r²SCAN molecular dynamics gives the recoil ejection of F from the surface of Si(110), with one H on each top Si atom, then modified (added HF: 1.6 per nm²) (kick along the outward normal to the F atom, which has 1 F-Si bond to the surface and is outermost, 1.25 nm² cell at 0 K, one trajectory after a recoil of 5.33 eV) (remark: may be off, as the trajectory didn't conserve energy well) an angle of its flight from the normal (as the F2(SiH) comes clear) of 32 degrees, a kinetic energy of its lateral motion (as the F2(SiH) comes clear) of 0.13 eV, a kinetic energy of its rotation and vibration (as the F2(SiH) comes clear) of 1.23 eV, a kinetic energy of the slab (as the F2(SiH) comes clear) of 0.36 eV and a largest displacement in the slab (as the F2(SiH) comes clear) of 1.74 Å.
LAK on r²SCAN geometries predicts that an O atom (bonded to 2 Ga and 1 Zn; 3.39 Å from the defect) at an O vacancy holding one H (charge +1; as H on metal; the missing O was bonded to 2 Ga and 1 Zn; nearest metals Ga at 1.8 Å, Ga at 2.2 Å, Zn at 2.4 Å, Ga at 2.9 Å and Ga at 3.1 Å) in a-GaZnO (Ga:Zn = 5:1) (remark: such values missed their lab check; a learned potential made the glass) has a quadrupole coupling C_Q of ¹⁷O of 5.44 MHz.